DFT results

We ran MS-PBEl on Co4Ni [No. 12] and found that its calculated band gap is 0.0 eV.
We ran r²SCAN on an O_i^× center in ZrPd12Bi3 [No. 123] (periodic cell with 32 atoms) and found that its density of states within about 0.4 eV of the Fermi level is 0.475 states/eV per atom.
We ran r²SCAN on a neutral Ir-on-Ta antisite (12-fold site) in Ta7Ir [Pm-3] (32-atom cell) and found that its density of states within about 0.4 eV of the Fermi level is 0.694 states/eV per atom.
We ran MS1 on HfZrSe6 [P-1] (remark: doubtful: it includes the strain energy of another functional's geometry) and found that its formation energy is -1.1 eV per atom.
We ran HSE on a Ge_Ga center in ZnGaAsS [No. 160] (1/13 substitution) (remark: doubtful: it includes the strain energy of another functional's geometry) and found that its substitution energy is 2.2 eV.
When the (100) surface of Nb4WGe3 [I4/mcm] (10.0 Å film) is calculated with r2SCAN+SOC, the density of states within about 0.2 eV of the Fermi level is 0.661 states/eV per atom.
We ran MACE-MPA-0 (machine-learned potential) on an As_P center (site 1 of 6) in ordered In0.5Al0.5P [No. 8] (1/18 substitution) and found that its substitution energy is 0.1 eV.
We ran r2SCAN-L on a Se_i^× center in Sc6Te2Se [No. 12] (periodic cell with 27 atoms) and found that its density of states within about 0.4 eV of the Fermi level is 0.789 states/eV per atom.
When the La4YSe5 (110) surface [No. 139] (film 8.9 angstroms in thickness) is calculated with r²SCAN, the density of states within about 0.2 eV of the Fermi level is 0.471 states/eV per atom.
We ran HSE on the Ta2SnO6 (010) surface [No. 12] (film 7.7 angstroms in thickness) and found that its calculated band gap is 3.7 eV.
We ran r2SCAN+D3(BJ) on the SrYCuS3 (010) surface [No. 11] (film 5.8 angstroms in thickness) (remark: doubtful: it includes the strain energy of another functional's geometry) and found that its surface energy is 1.1 J/m².
When Cs2BiF6 [No. 164] is calculated with GGA-PBEsol, the bulk modulus is 21 GPa.
When ZrIrSi [Pnma] is calculated with mBEEF, the volume is 16 Å³ per atom.
When the (100) facet of Ba2Si3O8 (dibarium trisilicate) [No. 14] (film 12.4 angstroms in thickness) is calculated with PBEsol+D3(BJ) (remark: doubtful: it includes the strain energy of another functional's geometry), the surface energy is 0.8 J/m².
When an Ag_In center in thortveitite-type indium germanate [No. 12] (1/6 substitution) is calculated with HSE12s, the calculated widest gap near the Fermi level is 1.975 eV and the calculated gap between filled and empty levels is 1.812 eV. As measured, undoped In2Ge2O7 (C2/m) has a band gap of 4.43 eV.
When Ca2Al3Ga5 [C222] is calculated with PET-MAD-S 1.6 (machine-learned potential), the bulk modulus is 59 GPa.
We ran HSE on a Te_S center (next to 1 Mo and 2 Nb) in a sheet of NbMoS2Se2 (1/12 substitution) (remark: doubtful: it includes the strain energy of another functional's geometry) and found that its substitution energy is 0.8 eV.
When Cs2Pt2NiSe4 [No. 69] is calculated with HSE, the calculated smallest direct gap is 2.048 eV.
We ran HSEsol on a Na_Si center in CaF2-type cobalt disilicide (1/16 substitution) and found that its density of states within about 0.4 eV of the Fermi level is 0.295 states/eV per atom.
When a neutral Zn-on-Te antisite (next to 2 Cd and 2 Mg) in Mg2CdZnTe4 [Pmm2] (32-atom cell) is calculated with HSE, the mean outward shift of the defect site's first shell of neighbours is -0.126 Å and the largest shift of a host atom is 0.886 Å.
We ran r²SCAN on the (010) surface of Nb2RhAu2 [Immm] (8.0 Å film) and found that its density of states within about 0.2 eV of the Fermi level is 0.839 states/eV per atom.
When Ag2MnSbSe4 [Pmn21] is calculated with LDA, the density of states within about 0.4 eV of the Fermi level is 0.320 states/eV per atom, the spin polarisation near the Fermi level is 39.90 % and the largest spin moment on one atom is 4.344 μB.
We ran GGA-PBEsol on a v_Ga^× center in Ga2BiSbO8 [No. 65] (periodic cell with 48 atoms) (remark: doubtful: the moment doesn't fit the electron count, so bands are partly filled on this k-mesh) and found that its calculated gap between filled and empty levels is 0.000 eV.
When Cs2NbI6 [No. 225] is calculated with PET-OMAD-S (machine-learned potential), the volume is 40 Å³ per atom.
We ran GGA-PBEsol on the PdNiIn3 (10-10) surface [No. 164] (film 7.7 angstroms in thickness) and found that its density of states within about 0.2 eV of the Fermi level is 0.457 states/eV per atom.
When the (010) facet of Sc2Te3 (scandium(III) telluride) [No. 71] (film 11.5 angstroms in thickness) is calculated with GGA-PBEsol, the surface energy is 0.3 J/m².
When a Va_V^× center (9-fold site) in V3Te2 [No. 139] (periodic cell with 25 atoms) is calculated with r2SCAN+D3(BJ), the mean outward shift of the defect site's first shell of neighbours is -0.026 Å and the largest shift of a host atom is 0.064 Å.
We ran LDA on InSn11O6F6Br6 [No. 1] and found that its largest spin moment on one atom is 0.157 μB.
When the (001) surface of MoAl2 [Cmcm] (7.3 Å film) is calculated with LDA, the work function is 4.5 eV.
When the Fe4RhPd4 (110) surface [No. 139] (film 11.2 angstroms in thickness) is calculated with HSE, the density of states within about 0.2 eV of the Fermi level is 0.323 states/eV per atom, the spin polarisation near the Fermi level is -33.57 % and the largest spin moment on one atom is 3.575 μB.
When a neutral Sn-on-Ga antisite in Fe3GaSn2 [P6/mmm] (36-atom cell) is calculated with OFR2 (remark: doubtful), the net spin moment of the cell is 0.458 μB and the largest spin moment on one atom is 2.106 μB.
We ran WC on Li3In2 [No. 166] and found that its density of states within about 0.2 eV of the Fermi level is 0.208 states/eV per atom.